Calculated properties

| crystal | space group | system | functional | result |
|---|---|---|---|---|
| IrRh3 | Pm-3m | - | DFT (r2SCAN) | density of states within about 0.4 eV of the Fermi level 1.216 states/eV per atom |
| V5S8 | C2/m, No. 12 | Zn_V center (site 1 of 3), sublattice concentration 1/10 | DFT (r2SCAN) | density of states within about 0.4 eV of the Fermi level 0.444 states/eV per atom; spin polarisation near the Fermi level 9.11 %; net spin moment of the cell 11.53 μB; largest spin moment on one atom 1.681 μB |